DFT results

- theta-Al2O3 (space group C2/m), neutral O vacancy, site 4i at 0.5 0 0.76, O-rich: r²SCAN formation energy E_f 6.78 eV
- Ga₂TeS₄ (space group I4/m, #87), V_S: r2SCAN+rVV10 with HSE06 band edges unpaired-spin count for q = +2 0.00, unpaired-spin count for q = 0 0.00, unpaired-spin count for q = -1 1